formula	symmetry	method	formation energy per atom [eV/atom]
Ag2NiSn	No. 31	PBEsol	0.0